{"compound": "the reaction Rh(acac)2* + H* → Rh(acac)* + Hacac* on Rh(100)", "system": "Hacac: acetylacetone (enol), acac: acetylacetonate", "method": "optB88-vdW//rev-vdW-DF2", "remark": "this method puts whole depositions too far uphill", "reaction energy (each species adsorbed separately) [eV]": -0.09}
{"compound": "reaction Mo((CH3)3CN)2(N(CH3)2)* → Mo((CH3)3CN)2* + N(CH3)2* on Mo/Si-terminated tetragonal MoSi2(110)", "method": "harmonic transition-state theory on r2SCAN+rVV10//rev-vdW-DF2", "remark": "the same calculation in rev-vdW-DF2 missed its lab check on barriers", "log10 of the forward rate constant in s⁻¹ (200 °C)": 8.0, "log10 of the forward rate constant in s⁻¹ (300 °C)": 8.9, "log10 of the forward rate constant in s⁻¹ (400 °C)": 9.6, "log10 of the backward rate constant in s⁻¹ (300 °C, per site at unit coverages)": 6.1}
{"compound": "hydroxylated (101) face of α-cristobalite SiO2 with 4.9 OH nm⁻² present as single silanols", "system": "band of the torsion of OH bonded to Si (2 modes per cell) at the reacting site before the step O-HfCl3* + glycol → O-HfCl2(OCH2CH2OH)* + HCl (earlier: HfCl4 binds at O-H and loses Cl as HCl), 1.6 nm² supercell", "method": "DFT (PBEsol)", "remark": "such values missed their lab check in r2SCAN+rVV10; less sure, as it couples to atoms that were held", "harmonic wavenumber (intensity-weighted mean) [cm-1]": 544}
{"compound": "N on Si's site with added H near the interface of pseudomorphic Si0.75Ge0.25 on Si(001)", "system": "3.1 Å into the Si0.75Ge0.25 from interface 1", "method": "hybrid DFT (HSE06)", "remark": "one site in one model", "net spin moment (charge state 0) [μB]": 0.00}
{"compound": "cubic strontium titanate", "space_group": "Pm-3m", "system": "Pd atom occupying a Ti lattice site (Pd_Ti)", "method": "DFT (r2SCAN)", "remark": "this charge state isn't settled", "distance from the Pd atom to its nearest neighbour, O (charge -1) [Å]": 1.99, "displacement of the Pd atom from the lattice site (charge -1) [Å]": 0.00, "distance from the Pd atom to its nearest neighbour, O (charge -2) [Å]": 2.11, "displacement of the Pd atom from the lattice site (charge -2) [Å]": 0.00}
{"compound": "B1 magnesium oxide", "system": "Ga–B complex (Ga_Mg–B_Mg), charge state 0", "method": "DFT (r2SCAN)", "remark": "such values missed their lab check", "initial-state O 1s binding-energy shift from the perfect crystal (mean over 2 atoms 1.4 Å from the defect's centre) [eV]": 1.17, "initial-state O 1s binding-energy shift from the perfect crystal (one atom 2.6 Å from the defect's centre) [eV]": 0.38, "initial-state O 1s binding-energy shift from the perfect crystal (one atom 2.7 Å from the defect's centre) [eV]": -0.08, "initial-state O 1s binding-energy shift from the perfect crystal (one atom 2.8 Å from the defect's centre, the lower in value of 2 sorts there) [eV]": -0.83, "initial-state O 1s binding-energy shift from the perfect crystal (one atom 2.8 Å from the defect's centre, the higher in value of 2 sorts there) [eV]": -0.71, "initial-state O 1s binding-energy shift from the perfect crystal (mean over 2 atoms 3.3 Å from the defect's centre) [eV]": 1.27}
{"compound": "the reaction Al(CH3CH(CH2)CH3)2(acac)* → Al(CH3CH(CH2)CH3)2* + acac* on Al-terminated NiAl(100)", "system": "acac: acetylacetonate", "method": "RPBE//rev-vdW-DF2", "remark": "this method puts whole depositions too far uphill", "reaction energy (each species adsorbed separately) [eV]": 0.07}
{"compound": "monoclinic Al7BN8", "space_group": "Cm", "system": "Pt atom occupying an Al lattice site (Pt_Al), ordered compound, not a random alloy, Wyckoff site 4b, 4 × N at d_avg = 1.90 Å", "method": "DFT (r2SCAN)", "remark": "the spin is unsure", "local moment on the Pt atom (charge +2, in its PAW sphere) [μB]": 0.12, "local moment on the Pt atom (charge 0, in its PAW sphere) [μB]": 0.43, "local moment on the Pt atom (charge -2, in its PAW sphere) [μB]": 0.41}
{"compound": "orthorhombic ZrSi2 (zirconium disilicide)", "space_group": "Cmcm", "system": "C49 phase (c < a < b setting), (010)[100] shear, remaining stress components relaxed to zero", "method": "DFT (r2SCAN)", "distance between the Zr-Si neighbours that the load stretches most (at 17.5% shear strain) [Å]": 3.129, "distance between the Zr-Si neighbours that the load stretches most (at 18.6% shear strain) [Å]": 3.187, "distance between the Zr-Si neighbours that the load stretches most (at 19.2% shear strain) [Å]": 3.223, "distance between the Zr-Si neighbours that the load stretches most (at 19.7% shear strain) [Å]": 3.277, "distance between the Zr-Si neighbours that the load stretches most (at 20.1% shear strain) [Å]": 3.323, "distance between the Zr-Si neighbours that the load stretches most (at 21% shear strain) [Å]": 3.421}
{"compound": "a-InZnO (In:Zn = 1:3)", "system": "In atom (bonded to 6 O; 2.74 Å from the defect) at interstitial H (charge +1; as a hydroxyl; nearest metals Zn at 2.3 Å, Zn at 2.4 Å, In at 2.7 Å, Zn at 2.9 Å and Zn at 3.2 Å)", "method": "DFT (r2SCAN)", "remark": "not checked against measurements; a learned potential made the glass; includes a lasting rearrangement of the glass; without the cell's charged background, about 0.2 eV higher per unit of positive charge; with the core hole its sign may differ", "initial-state In 1s binding-energy shift (relative to its element's mean in the defect-free film) [eV]": -0.04, "initial-state In 1s binding-energy shift (relative to the same atom without the defect) [eV]": -0.01}
{"compound": "a 4-atom Re cluster on monolayer MoS2", "system": "lowest form found, unreacted with the surface", "method": "r2SCAN+rVV10", "remark": "this method missed its lab check; rests on an intact structure that is metastable against reacting with the surface", "energy per atom relative to the bulk metal [eV]": 3.57, "binding energy per atom against free atoms (positive if bound) [eV]": 4.39}
{"compound": "monoclinic zirconia", "space_group": "P21/c", "system": "F–Ca complex (F_O–Ca_Zr), charge -1, on the O site with 3 Zr at 2.05 to 2.16 Å, atom: F with 2 Zr at 2.11 to 2.24 Å, 1 Ca at 2.24 Å and 2 O at 2.50 to 2.63 Å, part of the defect", "method": "DFT (r2SCAN)", "Bader charge of F (ground state) [e]": -0.80}
{"compound": "Σ5 (210)[001] symmetric tilt GB in CsCl-type RuAl with Co on Al sites", "system": "number of solute atoms per unit GB area = 2.51 nm⁻²", "method": "LDA + Landauer transport", "remark": "the same calculation in r2SCAN missed its lab check on pure metals' clean boundaries; the functionals differ widely on the added resistance; what a magnetic solute adds depends strongly on the functional; the functionals differ on the solute's moment; may not be converged", "specific resistance of one spin channel alone (spin up) [fΩ m²]": 3.55, "specific resistance of one spin channel alone (spin down) [fΩ m²]": 3.35}
{"compound": "SiH2I2 adsorbed on Si-terminated NiSi2(111) precovered with 6.1 I per nm²", "system": "1.15 nm² surface supercell", "method": "RPBE//rev-vdW-DF2", "remark": "the same calculation in rev-vdW-DF2 missed its lab check on clean surfaces", "adsorption energy (negative if bound) [eV]": 0.40, "change in adsorption energy from the clean surface (positive if weaker) [eV]": 0.15}
{"compound": "a-InGaO (In:Ga = 1:5)", "system": "O atom (bonded to 1 In and 2 Ga at 1.83 to 2.21 Å), defect-free, melt-quenched sample 4", "method": "DFT (r2SCAN)", "remark": "such values missed their lab check; a learned potential made the glass", "quadrupole coupling C_Q of ¹⁷O [MHz]": -4.34, "field-gradient asymmetry η": 0.80}
{"compound": "hexagonal Zr (zirconium)", "space_group": "P63/mmc", "system": "vacancy-assisted Ga migration, substituting for Zr, as a complex with a vacant Zr site", "method": "RPBE on r2SCAN geometries", "remark": "the same calculation in r2SCAN missed its lab check on differences between solutes", "activation energy of diffusion with equilibrium vacancies [eV]": 2.83, "activation energy of diffusion at a fixed vacancy concentration [eV]": 0.78}
{"compound": "gaseous W(OMe)4", "system": "name: tetramethoxotungsten", "method": "G0W0@ωB97X-D3(BJ)//ωB97X-D3(BJ)", "remark": "not checked against measurements", "binding energy of occupied level 13 (counted from the highest, with levels of like energy grouped) [eV]": 16.6, "binding energy of occupied level 14 (counted from the highest, with levels of like energy grouped) [eV]": 21.8, "binding energy of occupied level 15 (counted from the highest, with levels of like energy grouped) [eV]": 22.3, "binding energy of occupied level 16 (counted from the highest, with levels of like energy grouped) [eV]": 30.2, "binding energy of occupied level 17 (counted from the highest, with levels of like energy grouped) [eV]": 30.8}
{"compound": "a-InGaO (In:Ga = 1:1)", "system": "Ga atom (bonded to 5 O; 3.31 Å from the defect) at interstitial H (charge -1; as H on metal; nearest metals Ga at 1.6 Å, In at 2.0 Å, Ga at 2.7 Å, In at 2.7 Å and Ga at 3.3 Å)", "method": "DFT (r2SCAN)", "remark": "not checked against measurements; a learned potential made the glass; usually not the lowest form at this charge; without the cell's charged background, about 0.2 eV higher per unit of positive charge; with the core hole its sign may differ", "initial-state Ga 1s binding-energy shift (relative to its element's mean in the defect-free film) [eV]": -0.23, "initial-state Ga 1s binding-energy shift (relative to the same atom without the defect) [eV]": 0.00}
{"compound": "diamond-cubic germanium", "space_group": "Fd-3m", "system": "F–vacancy complex (F_i–V_Ge), at the measured lattice, charge -3, atom: F with 1 Ge at 1.79 Å, part of the defect", "method": "HSE06 ΔSCF on r2SCAN geometries", "remark": "such values missed their lab check, which had only other elements; one k-point can split like atoms by about 0.3 eV", "core-level F 1s binding-energy shift (relative to interstitial F at charge -1) [eV]": 1.59}
{"compound": "a single Ge adatom on Ag(111)", "method": "transition-state theory on RPBE with r2SCAN+rVV10's prefactor", "remark": "the same calculation in r2SCAN+rVV10 missed its lab check on barriers; the prefactor is assumed, and may be tenfold off", "rate per path of exchange with a surface atom (25 °C) [s⁻¹]": 20000, "rate per path of exchange with a surface atom (100 °C) [s⁻¹]": 800000, "rate per path of exchange with a surface atom (250 °C) [s⁻¹]": 5.4e+07, "rate per path of exchange with a surface atom (400 °C) [s⁻¹]": 5.6e+08}
{"compound": "transition state of the gas-phase protolysis Cu(iPr-amd) + (CH3)3CNH2 → Cu((CH3)3CNH) + HiPr-amd", "system": "singlet path; HiPr-amd: N,N'-diisopropylacetamidine, iPr-amd: N,N'-diisopropylacetamidinate", "method": "ωB97X-D3(BJ)", "H-N distance (forming bond) [Å]": 1.28, "H-N Mayer bond order (forming bond)": 0.49}
{"compound": "GaN(10-10), with one NH2 on each top Ga and one H on each top N", "system": "adsorbed product of the step NH2* + N2H4 → NHNH2* + NH3, coverage 1.01 per nm²", "method": "r2SCAN on r2SCAN+rVV10 geometries", "remark": "the product may have lower forms", "shift of the vacuum level by the adsorbate (relative to the adsorbate-free surface) [eV]": -0.18}
{"compound": "wurtzite AlN", "space_group": "P63mc", "system": "Hf on Al's site next to Mg on Al's site, charge -1, spin 1/2, about Cs symmetry, nucleus: Al with 4 N at 1.87 to 1.90 Å, 5.27 Å from the atom with the most spin", "method": "r2SCAN on HSE06 geometries", "quadrupole coupling eQVzz/h of ²⁷Al [MHz]": 2.15, "net spin on the atom (in its Voronoi cell) [electrons]": 0.009}
{"compound": "cubic ordered Mg0.125Zn0.875Se", "space_group": "F-43m", "system": "Nb atom occupying a Zn lattice site (Nb_Zn), ordered compound, not a random alloy, Wyckoff site 4b, 4 × Se at d_avg = 2.47 Å", "method": "r2SCAN with HSE06 band edges", "remark": "a further charge may be stable; a charge may not be stable", "highest stable charge [e]": 3}
{"compound": "amorphous InGaZnO_x (In/Ga/Zn molar ratio 1/3/2)", "system": "H atom (of a hydroxyl; nearest O at 0.993 and 1.56 Å; its O has Zn at 1.91 Å (which has 4 O), Zn at 2.01 Å (4 O), Zn at 2.09 Å (5 O)) at interstitial H (charge +1; as a hydroxyl; nearest metals Ga at 2.3 Å, Zn at 2.4 Å, Zn at 2.4 Å, Ga at 2.7 Å and Zn at 2.7 Å)", "method": "DFT (r2SCAN)", "remark": "such values missed their lab check, which had only other elements; a learned potential made the glass", "quadrupole coupling C_Q of ²H [MHz]": 0.196, "field-gradient asymmetry η": 0.08}
{"compound": "rock-salt MgO with 1 Li in place of Mg and 1 F in place of O in a 16 f.u. cell", "system": "most stable configuration found, cell and ions fully relaxed, I4mm symmetry", "method": "r2SCAN+rVV10", "remark": "not checked against measurements", "mean bond length of Mg [Å]": 2.089, "shortest bond of Mg [Å]": 1.989, "effective coordination number of Mg": 6, "largest displacement of Mg from its ideal site [Å]": 0.08, "mean bond length of Li [Å]": 2.112, "shortest bond of Li [Å]": 1.976}
{"compound": "Zn2SnO4 (P4122) with Sb at 1.5×10²¹ cm⁻³ on 12.5% of Sn sites", "system": "regularly spaced neutral dopants, constrained to the pristine r2SCAN cell, no SO coupling", "method": "TASK on r2SCAN geometries", "remark": "not checked against measurements; the Fermi level is uncertain", "Fermi level above the conduction band edge [eV]": 1.245}
{"compound": "aqueous reaction of HF with NbO(OH)2-NHNbO(OH)2 (a model cluster for the oxidised surface of niobium nitride) that breaks the Nb–N bond", "system": "1 M etchant, 3 more waters treated explicitly, bond from the metal to the incoming group forms first", "method": "ωB97M-V/SMD//B3LYP-D4", "remark": "this method missed its lab check; includes the metal's uptake of water; the metal may hold too few waters; forms with a further bridge, which can be much lower, were left out", "electronic energy of the reactant complex relative to the separated reactants [kJ/mol]": -153.9, "electronic energy of the first transition state relative to the separated reactants (Nb-F forms) [kJ/mol]": -126.5, "electronic energy of the first intermediate relative to the separated reactants (with the bond whole and a new group other than water on the metal) [kJ/mol]": -135.3, "electronic energy of the second transition state relative to the separated reactants (H transfer) [kJ/mol]": -132.6, "electronic energy of the second intermediate relative to the separated reactants (with the bond whole and a new group other than water on the metal) [kJ/mol]": -191.6, "electronic energy of the third transition state relative to the separated reactants (Nb-N breaks and H transfer) [kJ/mol]": -148.6}
{"compound": "the reaction MoOF4* → MoOF3* + F* on Mo(110) precovered with 10.7 F per nm²", "system": "1.12 nm² cell", "method": "harmonic transition-state theory on optB88-vdW//rev-vdW-DF2", "remark": "the same calculation in rev-vdW-DF2 missed its lab check on clean surfaces' barriers; the layer rearranges into a higher form than its reference, and a lower one may exist; an adsorbed state may be short-lived; the layer has a lower arrangement that the search missed; may be too fast, as any rise to the separated fragments isn't counted", "log10 of the forward rate constant in s⁻¹ (200 °C)": 11.1, "log10 of the forward rate constant in s⁻¹ (300 °C)": 11.4, "log10 of the forward rate constant in s⁻¹ (400 °C)": 11.6}
{"compound": "ZrN", "space_group": "Fm-3m", "system": "randomly placed Si atoms on Zr sites, 5.8 per 100 lattice sites, or 12% of the Zr sites", "method": "DFT (PBEsol)", "shortest distance from Si to the nearest Si [Å]": 2.77, "shortest distance from Si to the nearest Zr [Å]": 2.85, "shortest distance from Si to the nearest N [Å]": 1.77, "shortest distance from Zr to the nearest Zr [Å]": 3.08, "shortest distance from Zr to the nearest N [Å]": 2.16, "shortest distance from N to the nearest N [Å]": 2.59}
{"compound": "Nb substituting for one Ir atom at a depth of 1.8 Å in Ir(100)", "method": "RPBE on rescaled rev-vdW-DF2 geometries", "remark": "the same calculation in rev-vdW-DF2 missed its lab check on pure metals; the real surface reconstructs, unlike this one", "substitution energy (Nb taken from solid Nb, Ir returned to solid Ir) [eV]": -2.23, "segregation energy (from the like site 3.8 Å deep, negative if this site is favored) [eV]": -0.51}
{"compound": "diamond cubic silicon", "system": "Sn–Au complex (Sn_Si–Au_Si), charge 0, spin 1/2, about Cs symmetry, nucleus: Au with 3 Si at 2.36 to 2.40 Å and 1 Sn at 2.67 Å, part of the defect, 2.4 Å from the atom with the most spin", "method": "PBEsol on HSE06 geometries", "net spin on the atom (in its Voronoi cell) [electrons]": 0.144}